{"formula": "orthorhombic CuTiO5Te", "sg": "Pna21", "xc": "r2SCAN+rVV10", "maximum magnetic moment on an individual atom [Bohr magnetons]": 0.65, "magnetization [T]": 0.00, "lowest energy among non-FM spin configurations, referenced to FM [meV per magnetic atom]": -14}
{"formula": "trigonal GaMnCuO3", "sg": "P3m1", "xc": "r2SCAN+U", "maximum magnetic moment on an individual atom [Bohr magnetons]": 3.83, "magnetization [T]": 0.00, "lowest energy among non-FM spin configurations, referenced to FM [meV per magnetic atom]": -223}
{"formula": "rhombohedral IrBi4O9", "sg": "R-3c", "xc": "DFT (r2SCAN)", "remark": "the magnetic order is undecided", "maximum magnetic moment on an individual atom [Bohr magnetons]": 1.05, "magnetization [T]": 0.00}
{"formula": "orthorhombic Pd8Co5S14", "sg": "C222", "xc": "DFT (r2SCAN)", "remark": "the magnetic order is undecided", "maximum magnetic moment on an individual atom [Bohr magnetons]": 2.00, "magnetization [T]": 0.04, "absolute DOS spin polarization at E_F [%]": 13}
{"formula": "GdAl22O34", "sg": "P-1", "xc": "DFT (r2SCAN)", "maximum magnetic moment on an individual atom [Bohr magnetons]": 7.13, "magnetization [T]": 0.00, "lowest energy among non-FM spin configurations, referenced to FM [meV per magnetic atom]": -28}
{"formula": "rhombohedral SnCrS3", "sg": "R3c", "xc": "DFT (r2SCAN)", "maximum magnetic moment on an individual atom [Bohr magnetons]": 2.72, "magnetization [T]": 0.28, "absolute DOS spin polarization at E_F [%]": 11, "lowest energy among non-FM spin configurations, referenced to FM [meV per magnetic atom]": 77}
{"formula": "monoclinic Ni2P2O6·10H2O", "sg": "Cm", "xc": "r2SCAN+rVV10", "maximum magnetic moment on an individual atom [Bohr magnetons]": 1.68, "magnetization [T]": 0.00, "lowest energy among non-FM spin configurations, referenced to FM [meV per magnetic atom]": -3}
{"formula": "rhombohedral BeCo7Si3", "sg": "R3m", "xc": "DFT (PBEsol)", "remark": "the magnetic order is undecided", "maximum magnetic moment on an individual atom [Bohr magnetons]": 1.50, "magnetization [T]": 0.49, "absolute DOS spin polarization at E_F [%]": 42, "lowest energy among non-FM spin configurations, referenced to FM [meV per magnetic atom]": 1}
{"formula": "tetragonal NiSr3O5", "sg": "P4/mmm", "xc": "r2SCAN+U", "maximum magnetic moment on an individual atom [Bohr magnetons]": 0.80, "magnetization [T]": 0.00, "absolute DOS spin polarization at E_F [%]": 96, "lowest energy among non-FM spin configurations, referenced to FM [meV per magnetic atom]": 6}
{"formula": "monoclinic VCoY2N4", "sg": "C2/m", "xc": "hybrid DFT (HSE06)", "remark": "the magnetic order is undecided", "maximum magnetic moment on an individual atom [Bohr magnetons]": 2.00, "magnetization [T]": 0.12, "lowest energy among non-FM spin configurations, referenced to FM [meV per magnetic atom]": 0.0}
{"formula": "triclinic Sn2NiO5", "sg": "P-1", "xc": "r2SCAN+U+rVV10", "maximum magnetic moment on an individual atom [Bohr magnetons]": 1.70, "magnetization [T]": 0.00, "lowest energy among non-FM spin configurations, referenced to FM [meV per magnetic atom]": -2}
{"formula": "rhombohedral Tm2CeO4", "sg": "R-3m", "xc": "r2SCAN+U", "remark": "4f moments left out", "maximum magnetic moment on an individual atom [Bohr magnetons]": 0.98, "magnetization [T]": 0.00, "absolute DOS spin polarization at E_F [%]": 0.00, "lowest energy among non-FM spin configurations, referenced to FM [meV per magnetic atom]": -15}